Simulation summary

LiScO₂ (lithium scandium oxide) in I4₁/amd, no. 141, in the LiAlO₂ lattice
functional: r²SCAN
mean distance to the nearest neighbour: 1.931 Å
mean distance from the Sc site to its 6 nearest neighbours: 1.972 Å

B2 TiRu, uniaxial strain ∥ [111]: -1.5%
functional: LDA
remark: without LO-TO splitting
top optical phonon: 245 cm⁻¹

Ba6Se3TeS2 in C2/m
functional: WC
remark: doubtful
mean electron mass: 0.37 electron masses

Ga₃AlBAs₅ in R3m, no. 160, in the Ga₃AlBP₅ lattice
functional: HSE06
calculated smallest direct gap: 1.022 eV

LiScI4 in P2/m
functional: LDA
calculated smallest direct gap: 1.256 eV

HfSSe in P3m1, no. 156
functional: rev-vdW-DF2
calculated band gap: 0.30 eV

NaLiZnGeSe4 in Pc
functional: PBEsol+D3(BJ)
energy of formation: -0.65 eV per atom

WV₂C₃ in Amm2, no. 38
functional: HSE12s
density of states within about 0.2 eV of the Fermi level: 0.214 states/eV per atom
spin polarisation near the Fermi level: -15.11 %
largest spin moment on one atom: 0.926 μB

IrOI₂ in Immm, no. 71
functional: HSE06+D3(BJ)
lowest optical phonon at the zone centre (negative if imaginary): 62.58 cm⁻¹

BaCuBiSe₃ in P2₁/m, no. 11
functional: PBEsol
bulk modulus: 43 GPa

MgCd3SeTe3 in P3m1, +0.75% uniaxial strain along [11-20]
functional: r²SCAN
energy relative to the unstrained cell: 0.226 meV/atom
uniaxial stress, positive in tension: 0.288 GPa

Nb₅Hf in C2/m, no. 12, uniaxial strain ∥ [100]: -0.5%
functional: PBEsol
remark: without LO-TO splitting
top optical phonon: 198 cm⁻¹

YAgTe₂ in C2/m, no. 12
functional: r²SCANh
calculated band gap: 1.37 eV

In₅AlSb₆ in P3m1, no. 156
functional: optB88-vdW
remark: doubtful: it includes the strain energy of another functional's geometry
energy of formation: -0.10 eV per atom

TiOs₂Ge in Fm3̄m, no. 225
functional: r²SCAN
remark: doubtful: the gap is so narrow that the bands may be crossed or inverted
calculated smallest direct gap: 0.277 eV

Ba2Cu3AgO4 in C2/m, at 4.5 GPa
functional: PBEsol
lowest optical phonon at the zone centre (negative if imaginary): 14.54 cm⁻¹